Simulation summary

tetragonal Ti₃Fe₂Pt (space group P4/mmm) by PET-OMat-S (machine-learned potential) (remark: without LO-TO splitting) → ω_max(Γ) 322 cm-1